Simulation summary

Q: What does r²SCAN+rVV10 give for the reaction Y-O + NH3 → Y-NH2 + H-O of one molecule with one Y-O bond in a-Y₂Si₂O₇ (bond length 2.3 Å (representative site), attacked Y bonded to 7 O, leaving O bonded to 1 Si and 3 Y, angles to the bond 98°, 105° and 129°, precursor state with the molecule alongside) (remark: a learned potential made the glass)?
A: The Bader charge on the attacked Y atom is 2.29 e, the Bader charge on the leaving O atom is -1.56 e, the atoms-in-molecules (AIM) net charge of the molecule's nitrogen is -1.30 e and the transferred-H Bader charge is 0.42 e.

Q: What does r²SCAN+rVV10 give for the reaction Y-O + NH3 → Y-NH2 + H-O of one molecule with one Y-O bond in amorphous Y2O3 (at one 2.16 Å bond picked as typical, with the attacked Y bonded to 6 O, and the leaving O to 4 Y at angles of 87°, 100° and 105° to the bond, at the transition state) (remark: a learned potential made the glass; other bonds change too; the attacked bond doesn't fully break)?
A: The Bader charge on the attacked Y atom is 2.18 e, the Bader charge on the leaving O atom is -1.43 e, the atoms-in-molecules (AIM) net charge of the molecule's nitrogen is -1.48 e and the transferred-H Bader charge is 0.50 e.